1. tetragonal Cd3STe2 in I-4m2: PET-OMAD-S (machine-learned potential) isotropic shear modulus μ (Hill approximation) 13.93 GPa, Young's modulus E in the Hill approximation 37.84 GPa, C11 69.87 GPa, C12 25.94 GPa, C13 38.87 GPa, C33 54.04 GPa
2. cubic CoVSi in F-43m: PET-OMat-S (machine-learned potential) isotropic shear modulus μ (Hill approximation) 95.72 GPa, Young's modulus E in the Hill approximation 245.9 GPa, C11 315.0 GPa, C12 128.0 GPa, C44 97.23 GPa, isotropic Poisson ratio (VRH) 0.285